transition-state theory on rev-vdW-DF2//r²SCAN+rVV10 gives the reaction Mo(MeCp)(CO)2(NO) → O* + C8H7MoNO2* (Mo(MeCp)(CO)2(NO) = dicarbonyl(methylcyclopentadienyl)(nitrosyl)molybdenum) at a full inhibitor layer of bis(dimethylamino)dimethylsilane (bound by SiMe2(NMe2)2 → SiC6H17N2* + ½ H2; 2.0 per nm²) on bare Mo(110) (1.54 nm² cell, gas at 10 Pa) (remark: not checked against measurements; a spectator ligand has slipped on or left its metal; from a constrained structure, not a true saddle; the inhibitors move aside, over an unknown barrier; the top may be a constrained point on the way into the layer; with estimated vibrations) a log10 of the reverse rate constant in s⁻¹ at 250 °C of -9.4.
ωB97X-D3(BJ) gives gaseous Mo(OSiH2OSiH2OH)(OH)Cl4 an electric dipole moment of 4.31 D.